{"compound": "PdGeBi(100) surface", "space_group": "C2/m", "system": "17.5 Å thick layer", "method": "GGA-PBEsol", "surface energy [J/m²]": 0.62}
{"compound": "WMg₃O₆(010) surface", "space_group": "P2₁/c", "system": "10.6 Å thick layer", "method": "rev-vdW-DF2", "remark": "doubtful: it includes the strain energy of another functional's geometry", "surface energy [J/m²]": 1.36}
{"compound": "ordered Ba₁.₅Ca₀.₅Mg(110) surface", "space_group": "P4/mmm", "system": "9.0 Å thick layer", "method": "r2SCAN+SOC", "surface energy [J/m²]": 0.42}
{"compound": "PdNb(110) surface", "space_group": "P4/mmm", "system": "9.8 Å thick layer", "method": "DFT-LDA", "remark": "doubtful: it includes the strain energy of another functional's geometry", "surface energy [J/m²]": 2.83}
{"compound": "NiFe₄(0001) surface", "space_group": "R3̄m", "system": "10.0 Å thick layer", "method": "r²SCAN", "surface energy [J/m²]": 2.49}
{"compound": "PdCrP(101̄0) surface", "space_group": "P6̄2m", "system": "5.5 Å thick layer", "method": "rev-vdW-DF2+SOC", "remark": "doubtful: it includes the strain energy of another functional's geometry", "surface energy [J/m²]": 1.59}
{"compound": "AuIr₂Y₃Mg₃(101̄0) surface", "space_group": "P6̄2m", "system": "6.4 Å thick layer", "method": "r2SCAN+SOC", "remark": "doubtful: it includes the strain energy of another functional's geometry", "surface energy [J/m²]": 1.33}
{"compound": "FePSe(001) surface", "space_group": "P2₁/c", "system": "7.9 Å thick layer", "method": "GGA-PBEsol", "surface energy [J/m²]": 0.90}
{"compound": "RbDyO2", "space_group": "R-3m", "system": "(11-20) surface, 3.5 Å film", "method": "r²SCAN", "surface energy [J/m²]": 0.69}
{"compound": "Mo₈W₃Nb(010) surface", "space_group": "Cmmm", "system": "9.4 Å thick layer", "method": "GGA-PBEsol", "surface energy [J/m²]": 3.77}
{"compound": "MoV₈(101) surface", "space_group": "I4/mmm", "system": "5.6 Å thick layer", "method": "N12", "remark": "doubtful: it includes the strain energy of another functional's geometry", "surface energy [J/m²]": 2.98}
{"compound": "Ni₃Pt₂Co₂(112̄0) surface", "space_group": "R3m", "system": "5.2 Å thick layer", "method": "GGA-PBEsol", "remark": "doubtful: the cell isn't fully relaxed", "surface energy [J/m²]": 2.40}